AgBSe2 (space group I-42d); r2SCAN; ΔHf: -0.13 eV/atom
dithallium selenide (space group P-3m1, no. 164); rev-vdW-DF2; ΔHf: -0.34 eV/atom [lab value: Tl2Se (phase not stated): formation enthalpy -22.12 kcal/mol (298 K)]
Ca2PdN2 (space group Immm, no. 71); HSEsol; ΔHf: -0.56 eV/atom
KRaBi (space group F-43m); r²SCAN+rVV10; ΔHf: -0.81 eV/atom
AgSbP2S6 (space group P-31c, no. 163); r²SCAN+rVV10; ΔHf: -0.29 eV/atom
CuBe2GaS4 (space group Pmn21); PBE; ΔHf: -0.80 eV/atom
Cs2AgUCl6 (space group Fm-3m, no. 225); r²SCAN+rVV10; ΔHf: -2.03 eV/atom
GdWO4Cl (space group C2/m, no. 12); r²SCAN+rVV10; ΔHf: -2.83 eV/atom
Na2AgHgCl6 (space group P2_1/c, no. 14); r²SCAN+rVV10; ΔHf: -1.27 eV/atom
MgNiB (space group P6222); r2SCAN; ΔHf: -0.16 eV/atom
GdPtSi (space group Pnma); PBE; ΔHf: -1.15 eV/atom
chromous fluoride (space group P2_1/c, no. 14); HSE06; ΔHf: -2.80 eV/atom [lab value: formation enthalpy -778 kJ/mol (298 K)]
Mn2FeCl6 (space group P42/mnm); PBE+U; ΔHf: -1.49 eV/atom
MnPtBe2 (space group Fm-3m, no. 225); PBE; ΔHf: -0.46 eV/atom
K2Cd3Pb (space group P63/mmc); r2SCAN; ΔHf: -0.15 eV/atom
Cs2CdIBr3 (space group Cc, no. 9); r²SCAN+rVV10; ΔHf: -1.55 eV/atom